Simulation summary

Formula	Space group	Method	Remark	Surface energy [J/m²]
IrF3 (111)	Im-3	r2SCAN+rVV10	may be polar	1.20
Sn5Zn12Si7N24 (113)	P1	r2SCAN+rVV10	may be polar	2.11
AlAgO2 (10-10)	P63/mmc	DFT-r2SCAN	-	1.04
AlBe3CuO5 (20-21)	P63mc	r2SCAN+U	may be polar	1.46